First-principles data

MgIr2Ga intermetallic in P4/mmm, (100) plane strained biaxially by -1.5% | DFT-PBEsol | lowest zone-center optical phonon frequency (negative if imaginary): 83.23 1/cm
In4NSb3 in Amm2 | DFT-PBEsol | DOS within ~0.2 eV of E_F: 0.306 states/eV per atom
Mg2Zn3Se4Te in Imm2, under an applied pressure of 8 GPa | SevenNet-0 (machine-learned potential) | volume: 23.0 Å3/atom
Ru3AgCu2 intermetallic in P4/mmm | DFT-r2SCAN (remark: doubtful) | Drude plasma frequency for light polarized along c: 3.777 eV
AgCuMgSnTe4 in I-4, +1% strain applied along the [001] axis | B3PW91 | calculated band gap: 1.11 eV
W3S8O in Cmmm, under an applied pressure of 6 GPa | GFN1-xTB (tight binding) | DOS within ~0.4 eV of E_F: 0.417 states/eV per atom
cesium calcium phosphide CsCaP in P4/nmm, (001) biaxial strain, ε_∥ = +1%, ε_⊥ = 0 | DFT-r2SCAN | lowest zone-center optical phonon frequency (negative if imaginary): 47.71 1/cm | mean electronic dielectric constant ε_∞: 5.239 | directionally averaged long-wavelength refractive index: 2.289 | extraordinary minus ordinary refractive index: -0.062
lanthanum tin nitride La2SnN in R-3m, in the unit cell of Y2SnN | WC | DOS within ~0.2 eV of E_F: 0.615 states/eV per atom | mean Fermi speed: 3.938 10⁵ m/s
AlSn3Cu2 intermetallic in Fmm2 | DFT-r2SCAN | lowest zone-center optical phonon frequency (negative if imaginary): 68.30 1/cm
La3In2 intermetallic in Immm | DFT-r2SCAN (remark: without LO-TO splitting) | top zone-centre optical mode: 148 1/cm
In2GaAlN4 in R3m | DFT-HSE06 | calculated band gap: 1.63 eV
SrCaTiPtO6 in I-4 | MACE-MPA-0 (machine-learned potential) | formation energy: -2.47 eV/atom
scandium indium sulfide ScInS3 in P21/m, uniaxial ε_[010] = +1.5%, ε_⊥ = 0 | PET-OMat-S+D3(BJ) (machine-learned potential) (remark: without LO-TO splitting) | top zone-centre optical mode: 360 1/cm
Ti5VC6 in P-3m1 | DFT-HSE06 | DOS within ~0.4 eV of E_F: 0.167 states/eV per atom
magnesium mercury telluride MgHgTe2 in P-4m2 | SOGGA | volume: 33.6 Å3/atom
magnesium antimonide MgSb2 in Pna21 | DFT-HSE06 | calculated band gap: 1.51 eV
Mg7S2Se3Te2 in R3m, (0001) plane strained biaxially by +1% | DFT-PBEsol | lattice parameter a: 4.274 Å | lattice parameter c: 72.40 Å | mass density: 3.160 g/cc | mean NN distance: 2.555 Å | minimum first-shell distance around Mg: 2.444 Å | distance from magnesium to the furthest atom in its first coordination sphere: 2.782 Å
MgMoO4 in I41/amd | DFT-r2SCAN | formation energy: -2.40 eV/atom; vs measured: MgMoO4 (C2/m): formation enthalpy -329.9 kcal/mol (298 K)
L12 TiAl3 in Pm-3m, (001) plane strained biaxially by +0.5% | DFT-r2SCAN | DOS within ~0.2 eV of E_F: 0.555 states/eV per atom | mean Fermi speed: 5.383 10⁵ m/s | energy relative to the unstrained structure: 0.594 meV atom⁻¹ | half-trace of the in-plane stress tensor (compression negative): 1.178 GPa
barium manganese germanide BaMnGe in P4/nmm, (100) plane strained biaxially by -3% | DFT-r2SCAN (remark: doubtful: this method may have relaxed the cell to another structure than the given one) | lowest zone-center optical phonon frequency (negative if imaginary): 62.91 1/cm
MgZnO2 in P4/nmm, +1.5% uniaxial strain along [100] | PET-OMAD-S (machine-learned potential) | energy relative to the unstrained structure: 1.677 meV atom⁻¹ | uniaxial normal stress (compression negative): 3.660 GPa
MgZr2Rh intermetallic in P4mm | WC | DOS within ~0.2 eV of E_F: 0.522 states/eV per atom | mean Fermi speed: 3.876 10⁵ m/s
PdGeS4 in P2/m | rVV10 | lowest zone-center optical phonon frequency (negative if imaginary): 117.5 1/cm
ScZn2GaAl in Imm2 | PET-OMat-S (machine-learned potential) (remark: without LO-TO splitting) | top zone-centre optical mode: 281 1/cm